polar orthorhombic (Pca21) HfO2 with Zr on 25% of the cation sites, with the dopants filling adjacent cation planes in turn, normal to the polar phase's a axis, stress-free, Hf24Zr8O64 cell; DFT-HSE06; ⟨ε^S⟩, static relative permittivity 21.7; low-frequency dielectric constant along [100], the long axis, at constant strain 19.0; static dielectric constant along b at fixed strain 23.6; polar-axis (c) static dielectric constant, strain-clamped 22.5
2H-WS2 (P63/mmc), Gd on W's site, in the growth that favours it most, with chemical potentials relative to the elements of -6.14 eV for Gd and -2.74 eV for W; r²SCAN+rVV10 with HSE06 band edges (remark: the defect may not keep this charge in a larger cell; the guest's 4f shell is frozen; not checked against measurements); formation energy E_f of the defect with charge +1 for a Fermi level at the top of the valence band 4.69 eV
alpha-Ga2O3 (R-3c), vacancy on Ga's site, charge -3, no free-carrier scattering, 1e20 defects/cm³, averaged over directions; PBEsol (partly with r²SCAN force constants) + T-matrix and Boltzmann transport (remark: the same calculation in r2SCAN missed its lab check on dopants that give free carriers; the defect's scattering is probably a little low; the change in the bonds probably reaches beyond the atoms calculated; a lower structure may have been missed; this charge state may not be the stable one); LTC at 300 K with a 20 nm boundary MFP 4.88 W/m-K; LTC at 300 K with a 100 nm boundary MFP 7.16 W/m-K; LTC at 300 K with a 1000 nm boundary MFP 10.3 W/m-K
SiH2F2 adsorbate on W(110); detailed balance with unit sticking on r²SCAN+rVV10//rev-vdW-DF2 (remark: the same calculation in rev-vdW-DF2 missed its lab check on binding energies); log10 of the desorption rate constant in s⁻¹ at 200 °C -11.9; log10 of the desorption rate constant in s⁻¹ at 300 °C -6.9; log10 of the desorption rate constant in s⁻¹ at 400 °C -3.4